Calculations on In6WO12 in #148 ((0001) in-plane biaxial strain of +1.5%, no out-of-plane cell relaxation) with DFT-LDA yield a calculated band-gap energy of 1.8 eV.
With r²SCAN, we obtain for ordered In0.25Ga0.25Al0.5Sb in #156 (-1% biaxial strain parallel to (0001)) a calculated band-gap energy of 0.4 eV.
Calculations on LiBaB3S6 in #9 (+3% biaxial strain parallel to (001)) with HSE06@PBE yield a calculated band-gap energy of 3.9 eV.
With HSE06@PBE, we obtain for ordered Na0.5Li0.5NbO3 in #146 a calculated band-gap energy of 5.1 eV.